Relaxed structures from a DFT study of these cases:
- Si on Ga's site with added H near the interface of SiO2 on the polar faces of GaN
- Si on Ga's site near the interface of SiO2 on the polar faces of GaN

They can include metastable forms and reference structures, such as a clean host or a free molecule. Learned potentials proposed many of the starting structures, and made any amorphous part.

A periodic cell (Ga78H7N75O73Si34), relaxed in r2SCAN:
267
Lattice="11.4786 0 0 -0.4415 11.4701 0 0.483 -0.349 25.1699" pbc="T T T"
N 2.285 8.856 0.409
N 8.452 7.203 0.491
N 4.587 11.12 0.582
N 9.375 4.177 0.68
N 6.24 4.881 0.745
N 3.209 5.737 0.713
N 0.096 6.481 0.689
N 5.4 8.006 0.683
N 1.878 0.463 0.83
N 0.989 3.464 0.818
N 10.697 9.563 0.816
N 7.713 10.36 0.826
N 10.303 1.186 0.889
N 7.194 1.916 0.875
N 4.098 2.714 0.931
Ga 8.017 5.433 1.234
Ga 1.853 7.075 1.225
Ga 10.241 7.737 1.243
Ga 4.052 9.358 1.175
Ga 3.706 0.878 1.336
Ga 11.113 4.74 1.344
Ga 7.202 8.553 1.29
Ga 1.015 10.094 1.305
Ga 6.748 0.108 1.377
Ga 8.97 2.429 1.425
Ga 2.744 3.977 1.388
Ga 4.985 6.198 1.361
Ga 0.55 1.7 1.485
Ga 5.868 3.165 1.483
Ga 9.443 10.89 1.484
N 8.076 5.497 3.225
N 1.859 7.065 3.208
N 10.232 7.777 3.234
N 7.198 8.541 3.243
N 4.063 9.335 3.176
N 6.741 0.109 3.339
N 3.667 0.886 3.317
N 2.743 3.946 3.321
N 11.142 4.722 3.304
N 1.01 10.069 3.268
N 0.568 1.67 3.404
N 8.941 2.435 3.377
N 5.856 3.16 3.398
N 4.969 6.249 3.353
N 9.408 10.844 3.408
Ga 3.115 5.746 3.839
Ga 5.414 8.116 3.814
Ga 6.363 4.936 3.885
Ga 0.092 6.525 3.899
Ga 8.496 7.262 3.933
Ga 2.336 8.821 3.922
Ga 10.734 9.54 3.944
Ga 1.899 0.374 3.961
Ga 10.278 1.165 4.022
Ga 7.186 1.886 4.005
Ga 4.07 2.67 3.988
Ga 0.98 3.46 3.989
Ga 9.379 4.232 3.959
Ga 7.633 10.315 3.972
Ga 4.529 11.082 3.96
N 3.152 5.736 5.809
N 5.423 8.072 5.81
N 1.89 0.374 5.907
N 7.162 1.914 5.938
N 4.072 2.686 5.937
N 0.988 3.454 5.918
N 9.36 4.244 5.907
N 6.318 4.973 5.866
Ga 4.945 6.252 5.887
N 0.112 6.521 5.868
N 8.482 7.275 5.903
N 2.361 8.82 5.887
N 10.747 9.549 5.893
N 7.625 10.305 5.929
N 4.538 11.064 5.925
N 10.276 1.156 5.963
Ga 8.932 2.446 6.545
Ga 11.142 4.727 6.538
Ga 1.885 7.044 6.509
Ga 10.258 7.792 6.547
Ga 6.746 0.124 6.577
Ga 3.645 0.876 6.568
Ga 0.588 1.66 6.574
Ga 5.843 3.205 6.568
Ga 2.739 3.969 6.56
Ga 8.052 5.507 6.603
Ga 7.166 8.536 6.577
Ga 4.116 9.288 6.594
Ga 1.017 10.075 6.587
Ga 9.413 10.809 6.552
H 5.219 6.415 7.812
N 1.94 7.04 8.422
N 6.764 0.139 8.512
N 3.657 0.87 8.503
N 0.611 1.66 8.521
N 8.921 2.452 8.464
N 5.839 3.264 8.507
N 2.74 4.016 8.492
N 11.145 4.714 8.472
N 10.233 7.798 8.493
N 1.052 10.069 8.544
N 9.434 10.787 8.492
N 8.022 5.504 8.559
N 7.059 8.517 8.573
N 4.259 9.195 8.584
N 5.051 6.419 8.814
Ga 10.268 1.163 9.03
Ga 0.154 6.526 9.017
Ga 4.055 2.707 9.091
Ga 9.382 4.213 9.15
Ga 7.162 1.948 9.151
Ga 0.978 3.451 9.206
Ga 3.168 5.772 9.231
Ga 8.493 7.274 9.241
Ga 2.377 8.778 9.229
Ga 10.771 9.535 9.235
Ga 7.666 10.357 9.179
Ga 4.561 11.098 9.204
Ga 1.915 0.379 9.251
Si 5.484 8.103 9.32
Ga 6.316 4.956 9.361
N 10.233 1.182 10.899
N 0.23 6.515 10.873
N 3.986 2.767 10.965
N 5.57 8.01 11.035
N 7.14 1.975 11.082
N 9.362 4.211 11.079
N 3.228 5.765 11.125
N 2.384 8.795 11.101
N 7.74 10.377 11.1
N 4.548 11.168 11.099
N 0.904 3.426 11.214
N 8.528 7.269 11.195
N 1.926 0.402 11.281
N 6.227 4.944 11.318
N 10.793 9.493 11.254
Ga 11.116 4.846 11.621
Ga 6.767 0.159 11.687
Ga 3.764 1.021 11.723
Ga 0.436 1.558 11.729
Ga 8.926 2.414 11.687
Ga 10.369 7.603 11.689
Ga 9.538 10.904 11.695
Ga 5.721 3.104 11.775
Ga 2.722 3.999 11.821
Ga 8.033 5.454 11.813
Ga 1.91 7.046 11.808
Ga 4.921 6.328 11.945
Ga 7.253 8.632 11.856
Ga 1.139 10.009 11.927
Ga 4.129 9.37 12.155
O 10.647 6.043 13.073
O 10.976 0.345 13.192
O 4.897 2.073 13.229
H 2.707 3.929 13.343
H 1.677 6.891 13.309
O 6.784 0.014 13.455
O 9.004 2.049 13.459
O 8.203 5.314 13.597
O 7.423 9.008 13.635
O 1.401 9.765 13.705
O 4.803 6.439 13.773
Si 9.853 0.95 14.276
Si 9.627 5.595 14.273
Si 7.1 10.42 14.382
Si 4.984 2.435 14.832
O 8.541 11.139 14.787
O 6.08 3.652 14.898
O 10.158 4.278 15.015
O 3.114 8.081 15.028
Si 2.367 9.515 14.961
O 3.497 10.693 15.033
Si 3.944 6.704 15.124
O 2.862 5.484 15.317
O 9.639 6.86 15.288
O 3.532 2.912 15.357
O 10.617 1.694 15.493
O 1.005 3.522 15.697
O 6.098 10.254 15.66
O 5.457 1.212 15.765
Si 2.521 4.034 15.936
Si 10.921 3.22 15.961
Si 4.745 11.092 15.983
O 7.404 5.84 16.06
Si 6.804 4.315 16.189
O 1.502 9.614 16.32
O 4.827 6.784 16.53
Si 8.538 6.961 16.455
O 7.929 3.29 16.727
O 8.177 8.532 16.677
O 10.468 9.918 16.887
O 5.653 4.445 17.331
O 10.381 3.358 17.503
O 2.647 4.128 17.524
Si 0.469 9.628 17.52
Si 8.991 9.673 17.509
O 4.306 10.807 17.516
O 8.054 10.978 17.717
Si 5.293 5.946 17.856
O 9.144 6.493 17.884
Si 8.848 3.21 18.068
O 0.497 8.197 18.313
O 0.893 10.82 18.557
O 6.621 6.446 18.697
O 8.607 1.83 18.86
Si 2.763 4.893 18.919
O 4.081 5.843 18.92
Si 4.889 -0.148 19.037
Si 8.003 0.343 19.032
O 9.356 9.215 19.032
O 8.378 4.377 19.104
Si 8.153 5.984 19.066
O 6.415 0.348 19.221
O 1.473 5.832 19.195
O 3.963 1.17 19.267
Si 0.991 7.326 19.585
O 2.906 3.687 19.971
O 4.036 10.074 20.019
Si 1.187 -0.111 20.08
O 2.262 8.082 20.238
O 1.629 1.434 20.299
Si 3.115 2.122 20.278
Si 9.429 10.119 20.381
O 8.146 11.095 20.375
O 8.605 6.633 20.469
O 10.693 11.116 20.522
O 11.244 7.142 20.657
Si 2.872 9.407 20.936
O 1.694 10.507 21.074
Si 9.782 7.376 21.294
O 9.49 8.959 21.494
O 3.962 2.199 21.656
O 5.356 0.034 22.309
O 3.244 8.948 22.465
Si 4.829 1.468 22.781
O 9.677 6.752 22.822
O 5.727 8.953 23.412
O 4.91 4.455 23.507
O 11.059 4.566 23.515
O 1.114 7.639 23.483
O 6.042 2.226 23.563
O 9.761 2.211 23.6
O 8.357 4.407 23.627
O 2.316 5.036 23.56
O 6.972 6.551 23.642
O 1.112 1.194 23.718
O 7.79 -0.251 23.78
O 4.275 6.899 23.787
O 8.306 8.627 23.823
Si 2.27 8.705 23.753
O 9.914 10.638 23.813
Ga 5.602 10.699 23.755
O 3.693 1.011 23.922
Ga 6.598 3.993 23.945
Ga 0.741 5.893 23.892
Si 8.529 7.042 23.92
O 1.602 10.194 23.863
Si 9.787 3.751 24.024
Ga 10.849 0.882 24.081
Si 3.768 5.376 24.078
Si 5.733 7.546 24.074
Si 2.299 0.272 24.235
Si 8.443 10.164 24.223
H 7.659 1.523 25.018
H 1.466 3.054 24.965
H 11.125 9.338 24.969
H 4.664 2.376 25.086

A periodic cell (Ga78H7N75O73Si34, charge +1, net moment 1 μB), relaxed in r2SCAN:
267
Lattice="11.4786 0 0 -0.4415 11.4701 0 0.483 -0.349 25.1699" pbc="T T T"
N 2.301 8.858 0.427
N 8.459 7.206 0.509
N 4.593 11.123 0.592
N 9.383 4.189 0.709
N 3.217 5.743 0.704
N 0.124 6.492 0.694
N 5.406 8.023 0.667
N 1.891 0.472 0.839
N 1.019 3.471 0.832
N 6.249 4.89 0.752
N 10.712 9.576 0.811
N 7.723 10.372 0.835
N 10.322 1.187 0.891
N 7.192 1.927 0.877
N 4.105 2.729 0.956
Ga 8.014 5.439 1.249
Ga 1.881 7.076 1.25
Ga 10.265 7.748 1.216
Ga 4.068 9.359 1.198
Ga 3.718 0.888 1.338
Ga 11.141 4.749 1.322
Ga 4.988 6.218 1.341
Ga 7.191 8.568 1.285
Ga 1.031 10.101 1.303
Ga 6.753 0.117 1.374
Ga 8.976 2.418 1.399
Ga 2.765 4.007 1.428
Ga 0.566 1.71 1.488
Ga 5.875 3.182 1.498
Ga 9.456 10.894 1.484
N 1.898 7.054 3.246
N 10.271 7.79 3.215
N 7.176 8.559 3.247
N 4.089 9.324 3.208
N 6.747 0.127 3.343
N 3.679 0.893 3.328
N 11.177 4.729 3.287
N 8.063 5.5 3.305
N 4.97 6.271 3.29
N 1.026 10.077 3.273
N 0.583 1.682 3.413
N 8.948 2.413 3.359
N 5.861 3.182 3.42
N 2.775 3.984 3.368
N 9.417 10.842 3.413
Ga 8.522 7.332 3.845
Ga 9.431 4.191 3.864
Ga 6.257 4.988 3.905
Ga 3.208 5.779 3.947
Ga 0.124 6.529 3.888
Ga 5.407 8.06 3.893
Ga 2.35 8.823 3.925
Ga 10.754 9.551 3.94
Ga 1.913 0.38 3.961
Ga 10.294 1.162 4.016
Ga 7.187 1.902 4.001
Ga 4.079 2.674 4.001
Ga 1.013 3.472 3.991
Ga 7.632 10.328 3.965
Ga 4.539 11.08 3.956
N 9.422 4.201 5.849
N 1.897 0.381 5.916
N 7.169 1.923 5.943
N 1.006 3.461 5.926
N 6.291 5.009 5.908
N 3.243 5.765 5.907
N 0.122 6.522 5.869
N 8.514 7.331 5.854
N 5.429 8.045 5.867
N 2.361 8.827 5.897
N 10.755 9.556 5.897
N 7.631 10.317 5.934
N 4.545 11.077 5.929
N 10.285 1.158 5.966
N 4.086 2.691 5.956
Ga 8.106 5.508 5.984
Ga 8.935 2.432 6.54
Ga 11.172 4.733 6.535
Ga 1.905 7.041 6.508
Ga 10.285 7.799 6.543
Ga 9.418 10.812 6.548
Ga 6.747 0.131 6.575
Ga 3.652 0.883 6.566
Ga 0.597 1.668 6.571
Ga 5.856 3.214 6.574
Ga 2.758 3.989 6.564
Ga 4.984 6.299 6.58
Ga 7.158 8.552 6.567
Ga 4.123 9.297 6.571
Ga 1.025 10.081 6.584
H 7.637 5.543 7.858
N 1.908 7.045 8.43
N 6.75 0.145 8.523
N 3.65 0.86 8.512
N 0.601 1.661 8.525
N 8.906 2.453 8.461
N 5.823 3.268 8.521
N 2.725 4.013 8.504
N 11.122 4.712 8.472
N 10.213 7.796 8.494
N 9.418 10.785 8.496
N 5.02 6.406 8.589
N 7.051 8.511 8.572
N 4.237 9.196 8.572
N 1.036 10.071 8.554
N 7.97 5.506 8.816
Ga 10.259 1.159 9.026
Ga 0.135 6.522 9.019
Ga 4.035 2.697 9.086
Ga 1.904 0.382 9.249
Ga 7.144 1.959 9.156
Ga 0.971 3.453 9.206
Ga 9.386 4.182 9.171
Ga 3.181 5.787 9.194
Si 5.442 8.034 9.221
Ga 2.36 8.777 9.196
Ga 10.756 9.537 9.231
Ga 7.647 10.357 9.179
Ga 4.551 11.086 9.185
Ga 8.488 7.333 9.282
Ga 6.152 4.973 9.406
N 10.215 1.18 10.897
N 0.206 6.518 10.876
N 3.974 2.748 10.963
N 5.499 8.014 10.99
N 7.113 1.968 11.091
N 9.346 4.205 11.094
N 3.21 5.761 11.1
N 2.377 8.794 11.093
N 7.724 10.369 11.106
N 4.528 11.134 11.109
N 0.886 3.424 11.219
N 8.504 7.276 11.222
N 1.915 0.399 11.285
N 6.178 4.943 11.35
N 10.78 9.484 11.256
Ga 11.1 4.843 11.634
Ga 6.766 0.158 11.701
Ga 3.745 1.018 11.742
Ga 0.419 1.557 11.73
Ga 8.908 2.407 11.695
Ga 10.35 7.596 11.718
Ga 9.527 10.903 11.694
Ga 5.695 3.093 11.797
Ga 2.708 3.992 11.806
Ga 8.003 5.447 11.814
Ga 1.887 7.022 11.795
Ga 7.227 8.624 11.853
Ga 4.122 9.326 11.857
Ga 1.109 10.016 11.925
Ga 4.879 6.3 11.959
O 10.621 6.052 13.074
O 10.966 0.342 13.185
O 4.866 2.044 13.229
H 2.732 3.953 13.329
H 1.672 6.907 13.301
O 6.703 -0.053 13.458
O 8.952 2.002 13.454
O 8.18 5.302 13.592
O 7.327 8.961 13.638
O 1.425 9.77 13.683
O 4.782 6.477 13.768
Si 9.829 0.925 14.271
Si 9.603 5.584 14.274
Si 7.06 10.384 14.39
O 8.521 11.092 14.735
Si 4.955 2.428 14.836
O 6.048 3.649 14.879
O 10.143 4.25 14.975
O 3.095 8.083 14.99
Si 2.36 9.521 14.962
O 3.524 10.669 14.976
Si 3.918 6.704 15.128
O 3.501 2.905 15.347
O 2.844 5.476 15.297
O 9.622 6.842 15.29
O 10.586 1.676 15.484
O 0.982 3.51 15.682
O 6.089 10.249 15.69
O 5.437 1.207 15.763
Si 10.897 3.205 15.949
Si 2.494 4.03 15.933
O 7.375 5.844 16.044
Si 4.728 11.087 15.984
Si 6.775 4.318 16.174
O 1.504 9.643 16.316
O 4.794 6.79 16.53
Si 8.515 6.956 16.455
O 7.901 3.295 16.707
O 8.172 8.532 16.663
O 10.471 9.906 16.869
O 5.619 4.447 17.309
O 10.35 3.357 17.482
O 2.619 4.133 17.517
Si 0.467 9.632 17.521
Si 8.995 9.667 17.5
O 4.243 10.806 17.499
O 8.066 10.979 17.691
Si 5.266 5.944 17.855
O 9.118 6.486 17.881
Si 8.817 3.208 18.053
O 0.508 8.196 18.299
O 0.877 10.823 18.56
O 6.598 6.44 18.688
O 8.576 1.826 18.836
Si 2.738 4.887 18.921
O 4.057 5.837 18.917
Si 4.864 -0.156 19.024
Si 7.988 0.333 19.005
O 9.359 9.214 19.022
O 8.35 4.37 19.093
Si 8.129 5.979 19.066
O 6.398 0.319 19.171
O 1.449 5.825 19.196
O 3.956 1.171 19.271
Si 0.981 7.324 19.583
O 2.887 3.678 19.966
O 4.017 10.069 20.01
Si 1.173 -0.118 20.09
O 2.256 8.067 20.242
O 1.625 1.422 20.317
Si 3.107 2.117 20.288
Si 9.412 10.119 20.374
O 8.128 11.092 20.351
O 8.589 6.625 20.467
O 10.677 11.113 20.527
O 11.225 7.158 20.646
Si 2.861 9.397 20.935
O 1.674 10.486 21.076
Si 9.763 7.378 21.29
O 9.453 8.958 21.489
O 3.961 2.206 21.661
O 5.356 0.046 22.312
O 3.25 8.948 22.462
Si 4.837 1.482 22.786
O 9.674 6.755 22.819
O 5.74 8.959 23.385
O 4.925 4.466 23.509
O 11.072 4.578 23.547
O 2.328 5.038 23.543
O 1.123 7.653 23.494
O 6.056 2.236 23.565
O 9.768 2.221 23.635
O 8.372 4.428 23.647
O 6.974 6.555 23.643
O 1.128 1.199 23.722
Ga 5.605 10.7 23.749
O 7.793 -0.248 23.79
O 4.276 6.91 23.784
O 8.317 8.625 23.849
Si 2.289 8.709 23.76
O 9.919 10.643 23.813
O 3.709 1.03 23.939
Ga 6.61 4.001 23.947
Ga 0.767 5.904 23.892
Si 8.532 7.037 23.926
O 1.631 10.201 23.876
Si 9.797 3.765 24.044
Ga 10.865 0.884 24.077
Si 3.775 5.383 24.072
Si 5.736 7.558 24.06
Si 2.318 0.282 24.243
Si 8.45 10.168 24.228
H 7.639 1.538 25.021
H 1.522 3.06 24.978
H 11.141 9.36 24.965
H 4.657 2.402 25.109

A periodic cell (Ga78H7N75O73Si34, charge +1, net moment 1 μB), relaxed in r2SCAN:
267
Lattice="11.4786 0 0 -0.4415 11.4701 0 0.483 -0.349 25.1699" pbc="T T T"
N 2.298 8.858 0.438
N 8.456 7.21 0.511
N 4.59 11.125 0.605
N 9.376 4.192 0.706
N 6.245 4.89 0.749
N 3.216 5.744 0.72
N 0.114 6.491 0.719
N 5.406 8.021 0.689
N 10.705 9.572 0.831
N 7.717 10.365 0.849
N 1.886 0.471 0.85
N 10.31 1.196 0.91
N 7.191 1.934 0.903
N 1.006 3.478 0.851
N 4.106 2.732 0.971
Ga 10.248 7.743 1.25
Ga 4.067 9.359 1.207
Ga 3.715 0.892 1.347
Ga 8.009 5.442 1.264
Ga 1.875 7.074 1.261
Ga 7.196 8.558 1.315
Ga 1.026 10.099 1.314
Ga 6.752 0.121 1.384
Ga 8.973 2.439 1.433
Ga 2.758 4.006 1.435
Ga 11.119 4.749 1.356
Ga 4.993 6.211 1.365
Ga 0.56 1.712 1.498
Ga 5.875 3.196 1.525
Ga 9.45 10.898 1.494
N 10.245 7.782 3.248
N 4.085 9.327 3.218
N 3.676 0.896 3.338
N 11.144 4.729 3.32
N 8.054 5.503 3.264
N 4.98 6.262 3.313
N 1.893 7.054 3.256
N 7.186 8.544 3.277
N 1.019 10.076 3.285
N 6.747 0.127 3.354
N 0.58 1.683 3.423
N 8.947 2.442 3.392
N 5.863 3.2 3.444
N 2.763 3.984 3.374
N 9.414 10.85 3.424
Ga 3.21 5.777 3.942
Ga 0.113 6.528 3.897
Ga 8.501 7.269 3.93
Ga 5.408 8.059 3.893
Ga 2.346 8.823 3.928
Ga 10.74 9.545 3.943
Ga 1.908 0.383 3.962
Ga 10.285 1.176 4.021
Ga 7.187 1.908 4.006
Ga 4.079 2.684 3.999
Ga 0.995 3.48 3.994
Ga 9.373 4.244 3.953
Ga 6.309 5.006 3.974
Ga 7.632 10.321 3.966
Ga 4.539 11.083 3.958
N 1.895 0.38 5.923
N 0.997 3.463 5.932
N 9.372 4.244 5.909
N 6.294 5.015 5.937
N 3.228 5.766 5.903
N 0.119 6.524 5.88
N 8.494 7.286 5.909
N 5.422 8.055 5.872
N 2.358 8.829 5.909
N 10.75 9.557 5.905
N 7.632 10.322 5.938
N 4.544 11.08 5.942
N 10.285 1.162 5.976
N 7.169 1.923 5.95
N 4.076 2.69 5.958
Ga 8.939 2.453 6.533
Ga 11.146 4.73 6.526
Ga 4.979 6.293 6.543
Ga 1.896 7.037 6.497
Ga 10.264 7.794 6.533
Ga 7.168 8.548 6.545
Ga 9.417 10.817 6.541
Ga 6.755 0.137 6.563
Ga 3.649 0.89 6.554
Ga 0.595 1.672 6.563
Ga 5.853 3.224 6.552
Ga 2.751 3.992 6.551
Ga 8.057 5.505 6.572
Ga 4.123 9.299 6.562
Ga 1.017 10.082 6.574
N 1.916 7.04 8.429
N 6.766 0.148 8.525
N 3.658 0.872 8.513
N 0.615 1.659 8.527
N 8.923 2.446 8.464
N 5.839 3.262 8.507
N 2.737 4.015 8.498
N 11.147 4.708 8.475
N 8.05 5.491 8.531
N 10.232 7.799 8.495
N 9.426 10.787 8.499
N 4.999 6.419 8.556
N 7.058 8.535 8.562
N 4.241 9.205 8.606
N 1.04 10.076 8.561
Ga 10.269 1.164 9.014
Ga 0.14 6.516 9.001
Ga 7.164 1.967 9.133
Ga 4.056 2.718 9.068
Ga 9.383 4.207 9.127
Ga 4.57 11.121 9.136
Ga 1.914 0.389 9.239
Ga 0.983 3.455 9.187
Ga 6.279 5.013 9.243
Ga 3.198 5.782 9.174
Ga 8.491 7.265 9.201
Si 5.473 8.017 9.191
Ga 2.34 8.767 9.153
Ga 10.752 9.534 9.215
Ga 7.661 10.353 9.169
H 6.718 6.74 10.125
N 10.233 1.181 10.89
N 3.985 2.75 10.949
N 0.225 6.519 10.865
N 5.468 8.067 11.029
N 7.124 1.958 11.079
N 9.355 4.203 11.069
N 3.22 5.762 11.09
N 2.364 8.791 11.098
N 7.74 10.37 11.11
N 4.538 11.155 11.113
N 0.9 3.427 11.213
N 8.519 7.272 11.192
N 1.931 0.403 11.293
N 6.209 4.939 11.276
N 10.791 9.483 11.254
Ga 4.105 9.358 11.451
Ga 11.105 4.839 11.608
Ga 6.805 0.168 11.71
Ga 0.432 1.569 11.716
Ga 8.923 2.411 11.669
Ga 5.712 3.099 11.746
Ga 10.365 7.592 11.694
Ga 9.544 10.91 11.682
Ga 3.743 1.047 11.763
Ga 2.716 3.988 11.792
Ga 8.022 5.436 11.79
Ga 1.888 6.989 11.796
Ga 4.895 6.244 11.94
Ga 7.282 8.629 11.86
Ga 1.088 10.038 11.934
O 10.624 6.047 13.052
O 10.974 0.33 13.18
O 4.874 2.029 13.211
H 2.763 3.951 13.314
H 1.684 6.92 13.303
O 6.642 -0.149 13.445
O 8.929 1.965 13.425
O 8.181 5.302 13.571
O 4.805 6.474 13.739
O 7.32 8.918 13.652
O 1.467 9.77 13.67
Si 9.825 0.912 14.252
Si 9.607 5.576 14.252
Si 7.057 10.348 14.396
O 8.51 11.078 14.704
Si 4.961 2.42 14.82
O 6.052 3.643 14.858
O 10.147 4.232 14.935
O 3.139 8.081 14.926
Si 2.383 9.509 14.959
O 3.555 10.648 14.952
Si 3.94 6.69 15.104
O 3.507 2.896 15.334
O 2.859 5.469 15.268
O 9.635 6.825 15.277
O 10.579 1.669 15.463
O 5.448 1.199 15.745
O 0.986 3.502 15.655
O 6.102 10.236 15.709
Si 10.899 3.198 15.924
Si 2.498 4.025 15.914
O 7.384 5.838 16.024
Si 4.739 11.08 15.984
Si 6.781 4.313 16.155
O 1.535 9.603 16.313
Si 8.528 6.946 16.441
O 4.806 6.785 16.507
O 8.193 8.525 16.643
O 7.906 3.287 16.684
O 10.499 9.883 16.851
O 5.623 4.443 17.286
O 10.353 3.357 17.455
O 2.611 4.144 17.495
Si 0.489 9.607 17.518
Si 9.021 9.654 17.486
O 4.229 10.803 17.488
O 8.102 10.974 17.667
Si 5.276 5.939 17.838
O 9.127 6.477 17.866
Si 8.822 3.202 18.033
O 0.523 8.174 18.296
O 0.9 10.805 18.546
O 6.607 6.434 18.667
O 8.581 1.819 18.81
Si 2.747 4.881 18.91
O 4.062 5.837 18.892
Si 4.875 -0.174 19.022
Si 8.007 0.32 18.981
O 9.378 9.202 19.007
O 6.417 0.285 19.133
O 8.353 4.363 19.071
Si 8.138 5.973 19.055
O 1.458 5.812 19.206
O 3.982 1.158 19.276
Si 0.988 7.311 19.593
O 2.916 3.663 19.938
O 4.031 10.05 20.005
Si 1.191 -0.127 20.076
O 2.262 8.061 20.243
O 1.637 1.416 20.289
Si 3.122 2.106 20.284
O 8.145 11.085 20.328
Si 9.427 10.108 20.361
O 8.596 6.618 20.454
O 10.693 11.1 20.505
O 11.227 7.149 20.646
Si 2.872 9.388 20.941
O 1.692 10.486 21.067
Si 9.764 7.368 21.293
O 9.458 8.952 21.477
O 3.956 2.199 21.665
O 5.347 0.042 22.325
O 3.249 8.938 22.467
Si 4.829 1.48 22.799
O 9.662 6.754 22.818
O 5.731 8.963 23.41
O 4.919 4.47 23.51
O 11.063 4.588 23.547
O 1.122 7.649 23.507
O 6.046 2.236 23.575
O 9.77 2.226 23.628
O 8.364 4.421 23.64
O 2.324 5.04 23.564
O 1.119 1.194 23.735
O 6.971 6.561 23.653
O 7.789 -0.244 23.807
O 4.273 6.912 23.802
O 8.318 8.633 23.84
Si 2.289 8.704 23.772
O 9.915 10.648 23.831
Ga 5.601 10.705 23.768
O 3.699 1.034 23.949
Ga 0.76 5.901 23.919
Si 8.528 7.046 23.935
O 1.637 10.2 23.879
Si 9.79 3.767 24.047
Ga 6.604 4.002 23.96
Ga 10.854 0.892 24.098
Si 3.774 5.383 24.088
Si 5.734 7.559 24.083
Si 8.445 10.169 24.243
Si 2.311 0.281 24.255
H 7.644 1.553 25.046
H 1.5 3.074 24.997
H 11.133 9.345 24.984
H 4.67 2.406 25.125
